{"compound": "InMe3 adsorbed on 4H-SiC(0001), with one OH on each top Si atom", "system": "coverage 1.02 per nm², intact", "method": "r²SCAN+rVV10", "remark": "not checked against measurements; an idealized termination", "adsorption energy, defined as E(adsorbate/surface) − E(surface) − E(free adsorbate) [eV]": -0.69}